First-principles data

r2SCAN+rVV10 predicts that a freestanding sheet of lead bromide iodide has a highest zone-centre vibration of the computed cell of 136.8 cm⁻¹. PBE gives Bi substituting for S (site 1 of 4) in HgMg4ZnS4Se2 (Cm) (1 in 8) a substitution energy of 3.43 eV.